{"formula": "Zr2Mo3Ir", "sg": "P6_3/mmc, no. 194", "xc": "DFT-r2SCAN", "formation energy per atom [eV/atom]": -0.4}
{"formula": "MnVSb2O8", "sg": "Cmmm, no. 65", "xc": "r²SCAN+U", "formation energy per atom [eV/atom]": -1.9}
{"formula": "NiPd", "sg": "Cmcm, no. 63", "xc": "DFT-r2SCAN", "formation energy per atom [eV/atom]": 0.1}
{"formula": "IrTeSe2", "sg": "P1, no. 1", "xc": "DFT-r2SCAN", "formation energy per atom [eV/atom]": -0.2}
{"formula": "CaCuCmO3Cl", "sg": "P4/nmm, no. 129", "xc": "DFT-r2SCAN", "formation energy per atom [eV/atom]": -2.5}
{"formula": "PuIBrF", "sg": "R3m, no. 160", "xc": "r²SCAN+rVV10", "formation energy per atom [eV/atom]": -2.5}
{"formula": "TlBCl4", "sg": "P-42_1c, no. 114", "xc": "r²SCAN+rVV10", "formation energy per atom [eV/atom]": -1.2}
{"formula": "Ba2PdAu4Sn3", "sg": "P-4m2, no. 115", "xc": "DFT-r2SCAN", "formation energy per atom [eV/atom]": -0.6}
{"formula": "Pd2AgZn9", "sg": "P4/mmm, no. 123", "xc": "DFT-r2SCAN", "formation energy per atom [eV/atom]": -0.2}
{"formula": "Hf2Zr3Rh2", "sg": "C2/m, no. 12", "xc": "DFT-r2SCAN", "formation energy per atom [eV/atom]": -0.5}
{"formula": "La3Ge3Si", "sg": "Imm2", "xc": "DFT-r2SCAN", "formation energy per atom [eV/atom]": -0.8}
{"formula": "LaInSn2Br8", "sg": "P2/m, no. 10", "xc": "r²SCAN+rVV10", "formation energy per atom [eV/atom]": -1.2}
{"formula": "ScHf2Te4", "sg": "C2/m, no. 12", "xc": "r²SCAN+rVV10", "formation energy per atom [eV/atom]": -1.1}
{"formula": "Na5Pu3O12", "sg": "P-62m, no. 189", "xc": "DFT-r2SCAN", "formation energy per atom [eV/atom]": -2.4}
{"formula": "La3Ir7Zn2", "sg": "R-3m, no. 166", "xc": "DFT-r2SCAN", "formation energy per atom [eV/atom]": -0.7}
{"formula": "CuIn4AlSe8", "sg": "P-42m, no. 111", "xc": "r²SCAN+rVV10", "formation energy per atom [eV/atom]": -0.7}